DFT results

crystal; system; functional; remark; core-level Al 2p3/2 binding energy (from the vacuum level of the adsorbate-free surface, calibrated to one measured line) [eV]
bare α-Al2O3(0001); "surface Al atom (bonded to 3 O, and to F of the adsorbate; 0.2 Å above the adsorbate-free surface's top heavy atom) beside reacted SiMe3F (split into C2H6FSi (on Al and O) and CH3 (on Al)), coverage 0.73 per nm²"; r2SCAN ΔSCF on r2SCAN+rVV10 geometries; "its lab check passed, but had no case like this; its calibration, in a metal, may not carry over; other products may be lower"; 78.97